Computed values

full-Heusler TaFe2Al in Fm-3m (at 4 GPa) was studied in HSE06, where its calculated VBM–CBM gap equals 1.77 eV.
Within HSE06, Au3AgZn4 in R-3m (+1.12% shear strain between [0001] and [11-20]) is found to have a calculated VBM–CBM gap of 0.00 eV.
Within HSE03, NbGaF6 in P312 (biaxially strained by +1.6% in the (0001) plane) is found to have a calculated VBM–CBM gap of 3.89 eV.
Within GW (G₀W₀@r2SCAN), AlBP2 in Pmn2_1 (uniaxial [001] strain of +0.8%) is found to have a calculated VBM–CBM gap of 1.49 eV.
Within PBEsol, SiGe4C in P3m1 (under 6 GPa pressure) is found to have a calculated VBM–CBM gap of 0.00 eV.
SrCO3 in R3m (+1.5% uniaxial strain along [0001], other dimensions held) was studied in r²SCAN, where its calculated VBM–CBM gap equals 5.03 eV.
HgZn4S5 in I-4m2 was studied in PBEsol, where its calculated VBM–CBM gap equals 1.22 eV.
Within HSE06, Zr3SeS2 in R32 is found to have a calculated VBM–CBM gap of 0.00 eV.
Within HSE06, Cs2AuCl in R3m is found to have a calculated VBM–CBM gap of 3.27 eV.
NiPtCu8 in P2/m was studied in HSE06, where its calculated VBM–CBM gap equals 0.00 eV.
Within GW (G₀W₀@r2SCAN), SrBeAsH in P3m1 is found to have a calculated VBM–CBM gap of 2.46 eV.
Ca2As2O7 in P-1 was studied in mTASK, where its calculated VBM–CBM gap equals 5.79 eV.
Ti2WNi in Fm-3m (+1.5% uniaxial strain along [001], other dimensions held) was studied in HSEsol+SOC, where its calculated VBM–CBM gap equals 0.00 eV.
BaNiAs2 in Cmcm was studied in PBEsol, where its calculated VBM–CBM gap equals 0.00 eV.
Within r²SCAN, Hf3ZrN2 in Amm2 is found to have a calculated VBM–CBM gap of 0.00 eV.
SnCdSe2 in P63mc (on the lattice of SnZnSe2) was studied in HSE06, where its calculated VBM–CBM gap equals 0.72 eV.